DFT results

PBEsol ΔSCF on HSE06 geometries run on a-Al2O3/a-InGa3Zn2O8 stack, Zn atom (bonded to 4 O at 1.87 to 2.26 Å; 2.3 Å from the defect's centre; 0.8 Å into the amorphous InGa3Zn2O8 from the interface) at a Ga vacancy with added 2 H (charge -1; 2.4 Å into the amorphous InGa3Zn2O8 from the interface) in a stack (remark: atoms' shifts narrowly missed their lab check; one small model of the interface; includes a wider rearrangement of the stack) finished: core-level Zn 2p binding-energy shift (relative to the same atom without the defect) = -0.45 eV, initial-state part of the Zn 2p shift (relative to the same atom without the defect) = -0.54 eV, final-state (screening) part of the Zn 2p shift (relative to the same atom without the defect) = 0.09 eV
PBE0-D3(BJ) on r2SCAN+rVV10 geometries run on non-crystalline silicon oxycarbide containing 9 atom % C but no H (simulation cell Si42C10O64), reaction Si-O + HCl → Si-Cl + H-O of one molecule with one Si-O bond, at one 1.66 Å bond picked as typical, with the attacked Si bonded to 3 O and 1 C, and the leaving O to 2 Si at an angle of 129° to the bond (remark: the same calculation in r2SCAN+rVV10 missed its lab check on reaction energies; the glass is a bond-switching model) finished: reaction energy (from the free gas and the empty glass, negative if favourable) = 1.14 eV
r2SCAN+rVV10 run on bare NiAl(110), Ti atom (bonded to 4 N, and to 2 Ni of the surface) of intact adsorbed Ti(NMe2)4, coverage 1.08 per nm² finished: shortest bond length Ti-N = 1.90 Å, longest bond length Ti-N = 2.21 Å, shortest bond length Ti-Ni (to the surface) = 3.12 Å, longest bond length Ti-Ni (to the surface) = 3.13 Å, height above the adsorbate-free surface's top heavy atom = 2.7 Å
r2SCAN+rVV10 run on pseudomorphic Pd overlayer on clean cubic TaN(100) (remark: this method missed its lab check on wetting; this method wrongly makes the bulk metal magnetic; includes a change of the substrate itself; a form with a torn or sheared substrate is lower; a soft, vacancy-free slab, unlike the real crystal; the slab's layers can slide, which moves energies by 0.2 eV) finished: energy per atom to add monolayer 3 from the unstrained bulk metal = 0.16 eV
PW6B95-D3(BJ)//ωB97X-D3(BJ) run on intermediate of the gas-phase ligand exchange RhCp(CO)2 + Al(CH3)3 → Rh(CH3)(CO)2 + Al(CH3)2Cp, singlet, with both the old and the new bonds, off the path (remark: not checked against measurements) finished: enthalpy at 298 K relative to the separated reactants = 15.8 kJ/mol
RPBE//r2SCAN+rVV10 run on Si0.5Ge0.5(100)-(2×1) surface, each dimer atom capped by one H, etch step (*Ge)2(*GeH)SiH + H2O(g) → (*Ge)2SiH(OH) + *GeH2 (H2O breaking the Si-Ge dimer bond), at a site where one Si atom starts bonded to H at 1.49, Ge at 2.38, Ge at 2.39, Ge at 2.44 Å, 1.22 nm² cell (remark: not checked against measurements; one random arrangement of the alloy) finished: adsorption energy before reaction (negative if bound) = 0.10 eV, reaction energy (from the separated reactants to the product) = -0.16 eV, reaction energy (from the separated reactants to the product, at the best site found) = -0.23 eV
RPBE run on H at the coincidence interface of Mo(110) with Ti(0001), one solute atom per 1.05 nm², matched at 15:14 surface cells, rotated by 0.4°, Ti strained by 1.4% and -0.6% (remark: the same calculation in r2SCAN missed its lab check; an idealized interface, with no sites tried inside the Ti; the partner has distorted; the host has moments that may be an artifact) finished: Rice-Wang change in the work of separation per solute atom (negative if embrittling) (solute on the Ti fracture surface) = -0.50 eV
transition-state theory on r2SCAN+rVV10 run on clean Co(0001), reaction MoO2Br2 → MoOBr2* + O*, 0.84 nm² cell, gas at 10 Pa (remark: this method missed its lab check on sticking probabilities; from a constrained structure, not a true saddle; the adsorbed molecule has a nearly broken bond; the product can fall back, so it assumes a further step that takes 1 s; with estimated vibrations) finished: log10 of the net rate per site in s⁻¹, ignoring competing reactions (150 °C) = -7.6, log10 of the net rate per site in s⁻¹, ignoring competing reactions (250 °C) = -6.2, log10 of the net rate per site in s⁻¹, ignoring competing reactions (350 °C) = -5.3, log10 of the net rate per site in s⁻¹, ignoring competing reactions (450 °C) = -4.6
r2SCAN+rVV10 run on amorphous Si3N4 with 4.3 NH2 and 4.3 NH per 100 Å² of surface, reaction N-H* + Si(nPr)Cl3 → N-Si(nPr)Cl2* + HCl (Si(nPr)Cl3 = trichloro(propyl)silane), 1.16 nm² cell (remark: not checked against measurements; its edge-sharing tetrahedra may be unusually reactive; one patch of a glass that a learned potential made; the slab has a lower form) finished: reaction energy (from the separated reactants to the adsorbed products) = -0.34 eV, reaction energy (from the separated reactants to the separated products) = -0.04 eV, desorption energy of the gaseous product = 0.30 eV
r2SCAN+rVV10 on r2SCAN geometries run on Cu in Fm-3m, brittle cleavage on a (111) plane containing an interstitial hydrogen layer, 4.52 H per nm² or 1 per 4 primitive cells of the plane, neutral cell, cut between atomic planes 2.06 Å apart (remark: not checked against measurements) finished: relaxed work of separation (both faces together) = 3.15 J/m²
r2SCAN + defect scattering theory run on TaSi2 in P6222, Cu on Ta's site (remark: not checked against measurements) finished: residual resistivity in the dilute limit (averaged over directions) = 72.1 μΩ cm per at.%, residual resistivity in the dilute limit (along a) = 88.6 μΩ cm per at.%, residual resistivity in the dilute limit (along c) = 39.0 μΩ cm per at.%
LAK on r2SCAN geometries run on amorphous In-Zn-O with In:Zn = 1:3, O atom (of a hydroxyl; neighbours Zn at 2.00 Å (which has 4 O), Zn at 2.17 Å (4 O), In at 2.33 Å (4 O); H at 0.977 Å; 0.98 Å from the defect) at interstitial H (charge -1; as a hydroxyl; nearest metals Zn at 2.4 Å, Zn at 2.5 Å, Zn at 2.6 Å, Zn at 2.6 Å and Zn at 2.7 Å) (remark: such values missed their lab check; a learned potential made the glass; it may ionize in a larger cell; metals trap two of the electrons, and in HSE06 such forms are almost never as stable as charge +1) finished: quadrupole coupling C_Q of ¹⁷O = -6.06 MHz, field-gradient asymmetry η = 0.36
HISS run on O-site N dopant in a-InGaZnO4 (270 K/ps quench), at an O site originally bonded to Ga at 1.82 Å, In at 2.13 Å, In at 2.18 Å, Fermi level at the conduction band minimum, against ½N2 and ½O2 (remark: a learned potential made the glass; not checked against measurements, and a related check on crystals missed; a single hole may be bound too weakly; one site in one model) finished: formation energy (charge 0) = 4.58 eV
LAK on r2SCAN geometries run on a-InGaZnO (In:Ga:Zn = 2:1:1), Ga atom (bonded to 5 O; 3.80 Å from the defect) at interstitial H (charge -1; as a hydroxyl; nearest metals Ga at 2.4 Å, In at 2.7 Å, In at 2.9 Å, Zn at 2.9 Å and In at 3.1 Å) (remark: such values missed their lab check; a learned potential made the glass; the structure isn't a minimum in HSE06; it may ionize in a larger cell; metals trap two of the electrons, and in HSE06 such forms are almost never as stable as charge +1; includes a lasting rearrangement of the glass) finished: quadrupole coupling C_Q of ⁷¹Ga = 22.8 MHz
HSE06 run on ReY3B7 in Cmcm, r2SCAN structure, axes a < c < b finished: product ρλ of resistivity and mean free path (constant mean free path, along a) = 23.3 ×10⁻¹⁶ Ω m², product ρλ of resistivity and mean free path (constant mean free path, along b) = 80.2 ×10⁻¹⁶ Ω m², product ρλ of resistivity and mean free path (constant mean free path, along c) = 63.0 ×10⁻¹⁶ Ω m², product ρλ of resistivity and mean free path (constant mean free path, from the conductivity's mean over directions) = 42.1 ×10⁻¹⁶ Ω m²
HSE06-D3//r2SCAN+rVV10 run on HBr on aminated monoclinic HfO2(001) bearing 3.8 nm⁻² bridging NH2 and 3.8 nm⁻² bridging OH, coverage 0.95 per nm², intact (remark: not checked against measurements; the surface is metastable, as it has a lower form; at best metastable, as a reacted form is lower in r2SCAN+rVV10) finished: adsorption energy (negative if bound) = -0.43 eV